Calculated properties

crystal; case; functional; remark; equilibrium trap charge state with E_F at E_v of Si [e]; stable defect charge at the n-type limit of the Si gap (E_F = E_CBM) [e]
threefold-coordinated Si atom bonded to two Si and one O, close to the HfSiO4/Si(001) interface; 0.6 Å into the Si from interface 2, the lower (001) face of Si against HfSiO4; TASK; "one site in one model; shallow levels aren't counted"; 1; 0.00
vacant N site near the junction of Si4O5N2 with the (001) surface of Si; 1.0 Å into the amorphous Si4O5N2 from interface 2, at a site bonded to 3 Si; TASK; "one site in one model; shallow levels aren't counted; the defect moves or rebonds away from this site"; 1; 0.00
a Si vacancy near the interface of SiO2 on Si(110); 4.7 Å into the Si from interface 1, at a site bonded to 4 Si; HSE06; "one site in one model; shallow levels aren't counted"; 0.00; -2
a Si dangling bond (backed by three Si) near the interface of Si2N2O on Si(001); 1.0 Å into the Si from interface 2; HSE06; "one site in one model; shallow levels aren't counted"; 0.00; -1
interstitial H near the Si(001)/Si3N4 interface; 1.0 Å into the Si from interface 1, bonded to 1 N at charge +1, bonded to 1 Si at charge -1; r2SCAN; "one site in one model; shallow levels aren't counted"; 1; -1
vacant O site near the junction of Al2O3 with the (001) surface of Si; 1.4 Å into the amorphous Al2O3 from interface 1, the upper (001) face of Si against Al2O3, at a site bonded to 2 Al + 1 Si; HSE06; "one site in one model; shallow levels aren't counted; a nearby site is lower; a lower state of another sort isn't counted"; 1; 0.00
interstitial H near the interface of Hf0.5Zr0.5O2/SiO2 on Si(001); 0.3 Å into the amorphous SiO2 from interface 4, the lower (001) face of Si against SiO2, bonded to 1 O at charge +1, bonded to 1 Si at charge -1; TASK; "one site in one model; shallow levels aren't counted; its depth differs with its charge"; 1; -1
a Si dangling bond (backed by two Si and one O) near the interface of ZrO2/SiO2 on Si(001); 0.5 Å into the Si from interface 4, the lower (001) face of Si against SiO2; HISS; "one site in one model; shallow levels aren't counted"; 1; 0.00
a Si dangling bond (backed by two Si and one O) with P in place of the Si near the interface of HfO2 on Si(001); 0.5 Å into the Si from interface 1, the upper (001) face of Si against HfO2; HISS; "one site in one model; shallow levels aren't counted"; 0.00; -2